{"compound": "Co5Al3", "space_group": "P3m1", "method": "PET-OMat-S (machine-learned potential)", "incompressibility [GPa]": 143}
{"compound": "V3CoN2", "space_group": "P63/mmc", "method": "r2SCAN", "remark": "doubtful", "magnetic moment per atom [Bohr magnetons per atom]": 0.4}
{"compound": "SrCoSn2Ge", "space_group": "I4mm", "method": "optB88-vdW", "N(E) within ~0.2 eV of E_F [states/eV per atom]": 0.504}
{"compound": "SrLaAgSe3", "space_group": "C2/m", "method": "PBEsol", "electron effective mass m* [m_e]": 0.40}
{"compound": "FeMoO4", "space_group": "Cmcm", "system": "at the lattice parameters of CuMoO4", "method": "PBEsol+DMFT", "theoretical energy gap [eV]": 1.5}
{"compound": "Pt6Mn5Al", "space_group": "C2/m", "method": "r2SCAN", "remark": "not the ground state", "volume [Å3/atom]": 15}
{"compound": "C10H4I2N4S4", "space_group": "P21/c", "method": "rVV10", "incompressibility [GPa]": 13}
{"compound": "Cd2ZnS3", "space_group": "Cc", "method": "PBEsol", "volume [Å3/atom]": 23}
{"compound": "Mn2Ni9Sb", "space_group": "P4/mmm", "method": "N12", "remark": "doubtful: it includes the strain energy of another functional's geometry", "formation energy [eV/atom]": -0.2}
{"compound": "W2S3Se", "space_group": "R3m", "system": "-1.2% biaxial strain in the (0001) plane", "method": "rVV10", "volume [Å3/atom]": 19}
{"compound": "La6InGa2", "space_group": "P-62m", "method": "vdW-DF3-opt1", "N(E) within ~0.2 eV of E_F [states/eV per atom]": 0.938}
{"compound": "BiTaS4", "space_group": "Pnna", "method": "r2SCAN", "median of the energy distribution of optical transitions [eV]": 2.373}
{"compound": "Ba2SrUO6", "space_group": "R-3", "method": "PBEsol+U+D4", "volume [Å3/atom]": 17}
{"compound": "Sn2HgSeTe2", "space_group": "Imm2", "method": "vdW-DF-cx", "volume [Å3/atom]": 29}
{"compound": "Ge7Sn", "space_group": "P-43m", "method": "optB88-vdW", "N(E) within ~0.2 eV of E_F [states/eV per atom]": 0.051}
{"compound": "SrCu2GeSe4", "space_group": "P3221", "method": "MS2", "theoretical direct band gap [eV]": 0.737}